Calculations on V5O11 (C2/m) with r2SCAN yield a density ρ of 3.63 g/cm³, an energy relative to the most stable decomposition products of 56 meV atom⁻¹, an atomisation energy per atom of 5.93 eV atom⁻¹ and an electronic density of states at the Fermi level N(E_F) of 0.23 per eV per atom.
Calculations on Tc5Si3 (I4/mcm) with r2SCAN yield a theoretical band-gap energy of 0.00 eV.
Calculations on La2IrO6 (P2_1/c) with r2SCAN yield an E_f of -2.38 eV atom⁻¹.
With r2SCAN, we obtain for Ba3CaSe4 (P3m1) a density ρ of 4.51 g/cm³ and an atomisation energy per atom of 4.57 eV atom⁻¹.